Simulation summary

compound	system	functional	remark	result
film of Ag(111) on ZnGeP2(110)	-	r²SCAN+rVV10	this method failed a lab check: work of separation	work of separation per unit area 1.41 J/m2
C2/m As2Te3(001) on R-3m La2GeI2(0001)	-	r²SCAN+rVV10	-	work of separation per unit area 0.22 J/m2; minimum distance across the interface d_min 3.64 Å; interface dipole potential -0.01 eV
Pd(111) on Ti-ended TiB2(0001) (aluminium diboride structure)	-	r²SCAN+rVV10	-	interface distance d_int 2.17 Å
Pd3B on diamond(001)	-	r²SCAN with HSE06 band edges	this method failed its lab check	n-SBH 4.28 eV; p-SBH 1.01 eV
film of triclinic HfZrO4(001) on Mo(100)	-	r²SCAN+rVV10	an idealized interface; this method failed its lab check	inverse interface capacitance 1/Ci (ions relaxed) -0.8 m²/F; static EOT adder with relaxed ions -0.3 Å
interface between a-Ta0.9Sr0.1O2.35 and 4H-SiC	-	r²SCAN with hybrid band edges	a learned potential made the glass	valence band offset (VBO, barrier for holes) 2.347 eV
CaWO4(001)/KF(100)	-	r²SCAN+rVV10 with HSE06 band edges	-	VBM of CaWO4 relative to KF 1.13 eV; CBM of CaWO4 relative to KF -1.69 eV
substitutional P on the N site at the AlN/GaN(0001) interface	incorporated dose: 2.85x10^14 at/cm2	HSE06	-	energy difference ΔE (N site in the bulk-like region of GaN minus main interfacial site) 0.00 eV; energy on the N site in the fourth atomic layer of GaN relative to the main interface site 0.00 eV; energy at the N site in the second atomic layer of GaN relative to the main interface site 0.00 eV; energy difference ΔE (N site in the bulk-like region of AlN minus main interfacial site) 1.36 eV
film of NiSi on c-BN(001)	-	r2SCAN	-	interface energy E_int 3.69 J/m2
film of WC(10-10) on Fe3Al(100)	-	r²SCAN+rVV10	-	work of separation per unit area 5.50 J/m2; minimum distance across the interface d_min 2.04 Å; work function of WC minus that of Fe3Al 1.39 eV
film of Ag(110) on MnTe(0001)	-	r²SCAN+rVV10	this method failed a lab check: work of separation	work of separation per unit area 1.00 J/m2
amorphous La0.6Ta0.4O1.9 on GaAs	-	dielectric-dependent PBE0	a learned potential made the glass; this method failed its lab check	calculated Eg,ins 5.873 eV